Simulation summary

Formula & Space group & System & Method & Remark & Result \\
\hline
(0001)-oriented hexagonal La$_2$O$_3$ with a hydroxylated surface (OH coverage: 10.0 nm⁻²) & - & band of the bend of OH bonded to three La (the 3rd highest in wavenumber of 4 such; 2 modes per cell) at the reacting site before the step O-H* + HfCl4 → O-HfCl3* + HCl, cell covering 1.2 square nanometres & rev-vdW-DF2 & such values missed their lab check in r2SCAN+rVV10; one of several forms of this termination & intensity-weighted mean harmonic frequency 553 cm⁻¹ \\
OH-terminated amorphous SiO$_2$ (4.1 OH nm⁻²) & - & band of the bend of CH bonded to two C and Hf (mixed with the C-C stretch of CH bonded to two C and Hf; antisymmetric deformation of CH3 bonded to N; the highest in wavenumber of 6 such; 3 modes per cell) at the reacting site before the step O-H* + (O)2Hf(C5H5)(NMe2)* → (O)3Hf(C5H5)* + HNMe2 (earlier: HfCp(NMe2)3 binds at O-H and loses NMe2 as HNMe2, then the grafted group loses NMe2 as HNMe2 to another O-H), cell covering 1.5 square nanometres & DFT (PBEsol) & such values missed their lab check in r2SCAN+rVV10; one small patch, and a learned potential made the glass & intensity-weighted mean harmonic frequency 1416 cm⁻¹ \\
zinc-blende CdTe & F$\bar{4}$3m & pair made of silver at the cadmium position and phosphorus at the tellurium position, charge -1, C3v symmetry, local vibrational mode: the highest of 2, 2-fold degenerate & HSE06 at r2SCAN's lattice & - & harmonic vibrational frequency (64-site supercell, single k-point) 289 cm⁻¹ \\
hydroxylated (0001) surface of α-Al$_2$O$_3$ at a bridging OH coverage of 15.3 nm⁻² & - & band of the bend of OH bonded to two Al (the highest in wavenumber of 4 such; 4 modes per cell) at the reacting site after the step O-H* + MoF6 → O-MoF5* + HF, cell covering 1.4 square nanometres & rev-vdW-DF2 & such values missed their lab check in r2SCAN+rVV10; the product may have lower forms & intensity-weighted mean harmonic frequency 947 cm⁻¹ \\
HfO2 & Pca21 & vacancy of O next to interstitial H, charge -3, at a 3-fold site of O, C1 symmetry, local vibrational mode: the highest of 3 & HSE06 at r2SCAN's lattice & the structure may be metastable in r2SCAN & harmonic vibrational frequency 1847 cm⁻¹ \\
uncovered AlN(10$\bar{1}$0) & - & band of the C-H stretch of CH3 bonded to N (the 3rd highest in wavenumber of 6 such; one mode per cell) at the reacting site after the step Hf(NMe2)4 → Hf(NMe2)3* + NMe2*, cell covering 0.9 square nanometres & rev-vdW-DF2 & the product may have lower forms & harmonic frequency 3009 cm⁻¹ \\
diamond-cubic Ge & - & pair made of substitutional tin and a fluorine interstitial defect, at the measured lattice, charge +1, C1 but nearly Cs symmetry, local vibrational mode: the 2nd highest of 2 & RPBE & - & harmonic vibrational frequency (64-site supercell, single k-point) 307 cm⁻¹ \\
zinc-blende Si$_{0.5}$Ge$_{0.5}$ & - & pair made of carbon at the silicon position and a silicon vacancy, an ordered alloy, charge -1, Cs symmetry, local vibrational mode: the 2nd highest of 3 & r2SCAN meta-GGA & the ground state's spin is unsure; a nearby empty level may soften the modes too much; the cell may be too small & harmonic vibrational frequency 520 cm⁻¹; harmonic vibrational frequency (64-site supercell, single k-point) 502 cm⁻¹; vibrational frequency in the harmonic approximation with the defect's C labelled as ¹³C rather than ¹²C 501 cm⁻¹ \\
NH$_2$/NH-terminated β-Si$_3$N$_4$(0001) (6.0 NH$_2$ nm⁻², 6.0 NH nm⁻²) & - & band of the wag of NH2 bonded to Hf (2 modes per cell) at the reacting site before the step N-H* + N-Hf(NH2)3* → (N)2Hf(NH2)2* + NH3 (earlier: HfCl4 binds at N-H and loses Cl as HCl, then NH3 replaces the grafted group's Cl with NH2, releasing HCl (three times)), cell covering 1.5 square nanometres & DFT (PBEsol) & such values missed their lab check in r2SCAN+rVV10; less sure, as it couples to atoms that were held & intensity-weighted mean harmonic frequency 472 cm⁻¹ \\
2H-MoS$_2$ & - & pair made of oxygen at the sulfur position and titanium at the molybdenum position, 2H polytype, at the measured lattice, charge 0, Cs symmetry, local vibrational mode: the highest of 4 & RPBE & - & harmonic vibrational frequency 538 cm⁻¹ \\
bare Ir(111) surface & - & band of the up-and-down vibration of H bonded to three Ir (one mode per cell) at the reacting site after the step Ru(EtCp)2 → C14H17Ru* + H* (Ru(EtCp)2 dissociates at a C-H bond of an ethyl's CH3), cell covering 1.0 square nanometres & DFT (PBEsol) & such values missed their lab check in r2SCAN+rVV10; the product may have lower forms & harmonic frequency 1180 cm⁻¹ \\
bare Mo(110) & - & band of the antisymmetric C-H stretch of CH3 bonded to three Mo (one mode per cell) at the reacting site after the step Pt(MeCp)Me3 → Pt(MeCp)Me2* + Me*, 1.1 nm² cell & rev-vdW-DF2 & such values missed their lab check in r2SCAN+rVV10; other bonds also changed, which the equation doesn't show; the product may have lower forms & harmonic frequency 2622 cm⁻¹ \\
monoclinic ZrO2 & P21/c & Ti on Zr's site next to interstitial O, charge +1, C1 symmetry, local vibrational mode: the only one, mainly a stretch of O-O & RPBE at r2SCAN's lattice & its lab check passed, but had no case like this & harmonic vibrational frequency 941 cm⁻¹ \\
wurtzite GaN & - & pair made of iron at the gallium position and the nitrogen self-interstitial, charge 0, Cs symmetry, local vibrational mode: the 2nd highest of 4, mainly a stretch of Fe-N & RPBE at r2SCAN's lattice & - & harmonic vibrational frequency 850 cm⁻¹ \\
otherwise H-passivated (111) surface of Si & - & band of the Si-H stretch of SiH bonded to three Si (2 modes per cell) beside the reacting site before the step SiH2Cl2(g) → SiHCl2* + H* (at two neighbouring top atoms (bare Si and bare Si)), cell covering 1.2 square nanometres & DFT (PBEsol) & - & intensity-weighted mean harmonic frequency 2090 cm⁻¹ \\
bare Cu(110) & - & band of the symmetric C-H stretch of CH3 bonded to Si (3 modes per cell) at the reacting site after the step SiMe3(NMe2) → SiMe3* + NMe2*, 1.1 nm² cell & r2SCAN+rVV10 & such values missed their lab check in r2SCAN+rVV10; the product may have lower forms & intensity-weighted mean harmonic frequency 2979 cm⁻¹; anharmonicity-corrected wavenumber (Morse model) 2849 cm⁻¹; harmonic wavenumber after deuteration (H → D) 2140 cm⁻¹ \\
cubic Y$_2$O$_3$ & - & pair made of aluminum at the yttrium position and hafnium at the yttrium position, charge -1, C1 symmetry, local vibrational mode: the 2nd highest of 2 found about its light atoms, mainly a stretch of O-Al & HSE06 at r2SCAN's lattice & its lab check passed, but had no case like this & harmonic vibrational frequency 682 cm⁻¹ \\
zinc-blende AlAs & F$\bar{4}$3m & pair made of an arsenic vacancy and a hydrogen interstitial defect, charge 0, C2v symmetry, local vibrational mode: the 2nd highest of 7, a bend or wag of H across its bonds to Al and Al & PBEsol at r2SCAN's lattice & the cell may be too small; may depend on the cell's size and k-points & harmonic vibrational frequency 651 cm⁻¹ \\
bare Ru(0001) surface & - & band of the symmetric Ru-O stretch of O bonded to three Ru (the lower in wavenumber of 2 such; one mode per cell) at the reacting site after the step RuO4 → RuO3* + O*, cell covering 1.0 square nanometres & DFT (PBEsol) & such values missed their lab check in r2SCAN+rVV10; the product may have lower forms & harmonic frequency 521 cm⁻¹ \\
cubic BAs & F-43m & C on As's site next to interstitial H, charge -1, C3v symmetry, local vibrational mode: the 3rd highest of 7 found about its light atoms, 2-fold degenerate & RPBE at r2SCAN's lattice & further local modes may be missing & harmonic vibrational frequency (64-site supercell, single k-point) 892 cm⁻¹ \\
2H-WSe$_2$ & P6$_3$/mmc & pair made of phosphorus at the selenium position and a selenium vacancy, 2H polytype, at the measured lattice, charge -1, C1 symmetry, local vibrational mode: the highest of 3 & r2SCAN meta-GGA & - & harmonic vibrational frequency 379 cm⁻¹ \\
wurtzite ZnO & - & pair made of nitrogen at the oxygen position and sodium at the zinc position, charge +2, C1 symmetry, local vibrational mode: the 2nd highest of 2, mostly of atoms other than the defect's N, in a phonon gap & HSE06 at r2SCAN's lattice & its lab check passed, but had no case like this & harmonic vibrational frequency 360 cm⁻¹ \\
bare Rh(111) surface & - & loss peak (mostly the C-H stretch of CH3 bonded to two Rh; the higher in wavenumber of 2 such) in the infrared difference spectrum (after less before, reacting groups only, field normal to the surface, 20 cm-1 line width) of the step Me* + H* → CH4 (earlier: CH4 dissociates at a bond to H), cell covering 1.0 square nanometres & r2SCAN+rVV10 & such values missed their lab check in r2SCAN+rVV10; the product may have lower forms & harmonic frequency 2996 cm⁻¹ \\
4H-SiC & P63mc & P on Si's site next to interstitial O, 4H polytype, charge -1, Cs symmetry, local vibrational mode: the 2nd highest of 5, mostly of atoms other than the defect's O and P, in a phonon gap & RPBE at r2SCAN's lattice & its lab check passed, but had no case like this & harmonic vibrational frequency 673 cm⁻¹ \\